Computed values

DFT-PBEsol gives TaPd$_{2}$Ni (P4/mmm) (remark: without LO-TO splitting) a highest zone-center phonon frequency of 225 cm⁻¹.
AM05 predicts that Ba2SbBr (P4/mmm) (remark: without LO-TO splitting) has a highest zone-center phonon frequency of 111 cm⁻¹.
DFT (r2SCAN) predicts that KTlTeSe$_{4}$ (Cm) (+1.6% biaxial strain in the (001) plane) (remark: without LO-TO splitting) has a highest zone-center phonon frequency of 257 cm⁻¹.
PET-MAD-S 1.6+D3(BJ) (machine-learned potential) predicts that ordered In$_{0.25}$Al$_{0.25}$Ga$_{0.5}$Te$_{0.25}$Se$_{0.75}$ (Cm) (-0.8% biaxial strain in the (100) plane) (remark: without LO-TO splitting) has a highest zone-center phonon frequency of 380 cm⁻¹.
hybrid DFT (HSE06) predicts that full-Heusler MnCo$_{2}$Al (remark: doubtful; without LO-TO splitting) has a highest zone-center phonon frequency of 291 cm⁻¹.
DFT-PBEsol predicts that Ga$_{2}$NAs (P3m1) (+0.5% biaxial strain in the (11-20) plane) (remark: without LO-TO splitting) has a highest zone-center phonon frequency of 600 cm⁻¹.
DFT (r2SCAN) predicts that In2Ga2As3Sb (P3m1) (remark: without LO-TO splitting) has a highest zone-center phonon frequency of 250 cm⁻¹.
DFT-PBEsol predicts that L10 VPt (+4.5% biaxial strain in the (100) plane) (remark: without LO-TO splitting) has a highest zone-center phonon frequency of 168 cm⁻¹.